| formula | symmetry | functional | remark | E_form [eV per atom] | experimental value |
|---|---|---|---|---|---|
| MgBe₄SSe₄ | Imm2, no. 44 | PET-MAD-S 1.6 (machine-learned potential) | - | -1.1 | - |
| CoAg | P4/mmm, no. 123 | SCAN | doubtful: it includes the strain energy of another functional's geometry | 0.4 | - |
| L10 MnAl | - | DFT (PBEsol) | doubtful: it includes the strain energy of another functional's geometry | -0.2 | MnAl (phase not stated): formation enthalpy -43.4 kJ/mol, or -0.225 eV/atom |
| ordered AlP₀.₂₅As₀.₂₅Sb₀.₅ | R3m, no. 160 | DFT (PBE) | - | -0.3 | - |
| ZrWMo₂N₄ | P2/m, no. 10 | PET-MAD-S 1.6 (machine-learned potential) | - | -0.7 | - |
| ordered Sc₀.₅In₀.₅N | C2/c, no. 15 | PET-MAD-S 1.6 (machine-learned potential) | - | -1.1 | - |
| NbMo₃Se₂Te₆ | Cm, no. 8 | SevenNet-l3i5 (machine-learned potential) | doubtful: it includes the strain energy of another functional's geometry | -0.4 | - |
| SrAl₂ZrO₆ | I-42m, no. 121 | SevenNet-0 (machine-learned potential) | - | -3.0 | - |